Simulation summary

| crystal | space group | case | functional | result |
|---|---|---|---|---|
| M-type GdTaO4 | No. 15 | substitutional ruthenium impurity at the tantalum site, 1 in every 4 substituted | HSE06 | calculated HOMO-LUMO energy gap ΔEHL 2.377 eV; net spin magnetic moment per cell 31 Bohr magnetons; max. atomic spin moment ms 6.951 Bohr magnetons |
| AgInTe2 | No. 115 | substitutional gallium impurity at the indium site, 1 in every 8 substituted | r2SCAN+SOC | calculated HOMO-LUMO energy gap ΔEHL 0.046 eV |
| Sc2GaAlN4 | No. 6 | substitutional zinc impurity at the gallium site, 1 in every 4 substituted | DD-RSH-CAM | calculated HOMO-LUMO energy gap ΔEHL 2.295 eV; net spin magnetic moment per cell 1 Bohr magnetons; max. atomic spin moment ms 0.625 Bohr magnetons |
| H6AsNO4 | I-42d | W substituting for As, 1 in 4 | revM11 | calculated HOMO-LUMO energy gap ΔEHL 6.388 eV; net spin magnetic moment per cell 1 Bohr magnetons |